According to GGA-PBEsol, the (010) surface of InAlTe3 [Cc] (6.4 Å film) has a surface energy per unit area of 0.35 J/m2.